Simulation summary

Formula, System, Theory, Mean Z* of Ta [e], Mean Z* of Zr [e], Mean Z* of Mg [e], Mean Z* of O [e]
Pca2₁ ZrO2 with Mg on 6.25% and Ta on 12.5% of the cation sites, "fully relaxed Zr26Ta4Mg2O64 supercell, one special quasi-random structure", r2SCAN+rVV10, 6.23, 5.38, 2.40, -2.65